Compound, Space group, Functional, Result
Mg2RuAl, "P4mm, tetragonal", r²SCAN, interband ε2 (3 eV) 12; interband ε2 (5 eV) 6.2
SrAl3Ge, "I4mm, tetragonal", r²SCAN, interband ε2 (0.5 eV) 22; interband ε2 (0.75 eV) 25; interband ε2 (1 eV) 20; interband ε2 (1.25 eV) 22; interband ε2 (1.5 eV) 22; interband ε2 (2 eV) 27
ordered Mg0.25Zn0.75, "R-3m, rhombohedral", r²SCAN, interband ε2 (0.5 eV) 146; interband ε2 (0.75 eV) 70; interband ε2 (1 eV) 50; interband ε2 (1.25 eV) 46; interband ε2 (1.5 eV) 51; interband ε2 (2 eV) 29
Er5Ni2Te2, "Cmcm, orthorhombic", r²SCAN, interband ε2 (3 eV) 9.1; interband ε2 (5 eV) 9.1
ScPd5P, P4/mmm, r²SCAN, interband ε2 (3 eV) 13; interband ε2 (5 eV) 9.8
Y4Ga2Ge5, P2/m, r²SCAN, interband ε2 (0.5 eV) 33; interband ε2 (0.75 eV) 24; interband ε2 (1 eV) 22; interband ε2 (1.25 eV) 26; interband ε2 (1.5 eV) 30; interband ε2 (2 eV) 25
MgGaAl2, "P4/mmm, tetragonal", r²SCAN, interband ε2 (0.5 eV) 157; interband ε2 (0.75 eV) 55; interband ε2 (1 eV) 52; interband ε2 (1.25 eV) 41; interband ε2 (1.5 eV) 50; interband ε2 (2 eV) 31
VWMn4, "F-43m, cubic", r²SCAN, interband ε2 (3 eV) 25; interband ε2 (5 eV) 11